We ran r2SCAN+rVV10 on Cl6 Pb1 Rb1 Y1 (P-31c) and found that its electric field gradient Vzz at Y is 0.21 ×10²¹ V/m², its asymmetry parameter of the electric field gradient at Y is 0.00, its electric field gradient Vzz at Cl is -4.25 ×10²¹ V/m², its asymmetry parameter of the electric field gradient at Cl is 0.60, its Cl quadrupolar coupling constant CQ (absolute value) is 8.39 MHz and its highest nuclear quadrupole resonance frequency of chlorine is 4.44 MHz.

We ran r2SCAN meta-GGA on Ga2 Pd1 Y1 Zn1 (I-4m2) and found that its electric field gradient Vzz at Y is 1.95 ×10²¹ V/m², its asymmetry parameter of the electric field gradient at Y is 0.00, its electric field gradient Vzz at Pd is -1.63 ×10²¹ V/m², its asymmetry parameter of the electric field gradient at Pd is 0.00, its Pd quadrupolar coupling constant CQ (absolute value) is 26.0 MHz and its highest nuclear quadrupole resonance frequency of palladium is 7.79 MHz.